Calculated properties

Crystal & Symmetry & Theory & Rms displacement along one axis at 0 K (Yb) [Å] & Rms displacement along one axis at 0 K (Ga) [Å] \\
\hline
GaYb & #221 & r2SCAN & 0.038 & 0.049 \\